{"compound": "ZnGaAlTe₄", "space_group": "I4̄", "system": "at a temperature of 300 K", "method": "r²SCAN+rVV10", "50% thermal conductivity accumulation frequency at 100 nm grain size [cm-1]": 42, "90% thermal conductivity accumulation frequency at 100 nm grain size [cm-1]": 81}